formula, space group, theory, result
Co2TaY, P4/mmm, r2SCAN, ΔHf -0.14 eV/atom
Ga3La2SnZn4, P-4m2, r2SCAN, density of states at the Fermi energy including spin-orbit interaction 0.31 per eV per atom
Ag3Sb3O6(PO4)2, P21/c, HSE06, calculated minimum direct band gap 2.37 eV; calculated Eg (with SOC) 2.33 eV; calculated lowest direct energy gap with spin–orbit effects 2.33 eV
Al5Cu7Zr, Imm2, r2SCAN, CIELAB lightness L* 80; colour parameter a* 1; CIELAB b* 2; C* value in CIELAB color space 3
HfPd12Sn3, P4/mmm, r2SCAN, imaginary part of the dielectric constant due to interband transitions at 3 eV 13; imaginary part of the dielectric constant due to interband transitions at 5 eV 6.9
Cu4La3O2P4, I4/mmm, r2SCAN, bulk resistivity times mean free path along the axis where the product is largest 133 ×10⁻¹⁶ Ω m²
Mn3Ru, Cmcm, r2SCAN, ΔHf -0.13 eV/atom
CrF6In2, P-1, r²SCAN+U, linear pressure coefficient of Eg -5.5 meV/GPa; calculated volumetric deformation potential of the energy gap 0.25 eV; calculated volume deformation potential of the minimum direct band gap 0.11 eV; d(log moment)/d(log volume) 0.03; bulk modulus 45.9 GPa
Ni7Ti, Fm-3m, r2SCAN, μ0M 0.42 T; spin polarization P at the Fermi energy -80 %
C2InSc3, P63/mmc, r2SCAN, average net Bader charge per Sc atom 1.67 e; average net Bader charge per In atom -0.67 e; average net Bader charge per C atom -2.17 e
AuGe2La3, Pnma, r2SCAN, density of states at the Fermi energy including spin-orbit interaction 0.50 per eV per atom
Pd3ScZn2, Cmmm, r2SCAN, CIELAB lightness L* 79; colour parameter a* -1; CIELAB b* 5; C* value in CIELAB color space 5
LiRhSnZn, F-43m, r2SCAN, imaginary part of the dielectric constant due to interband transitions at 3 eV 11; imaginary part of the dielectric constant due to interband transitions at 5 eV 7.0
Al4ScY3, P4/mmm, r2SCAN, Bader volume averaged over Y sites 17.7 Å3; Bader volume averaged over Sc sites 12.9 Å3; Bader volume averaged over Al sites 28.2 Å3
FeGaMnW, F-43m, r2SCAN, magnetic moment per atom 0.00 μ_B/atom
Au9Bi2Ca, R-3m, r2SCAN, Ca-site Vzz 1.86 ×10²¹ V/m²; Ca quadrupolar asymmetry parameter ηQ 0.00; unsigned quadrupole coupling constant (QCC) of Ca 1.83 MHz; highest nuclear quadrupole resonance frequency of calcium 0.393 MHz; Bi-site Vzz -5.10 ×10²¹ V/m²; Bi quadrupolar asymmetry parameter ηQ 0.00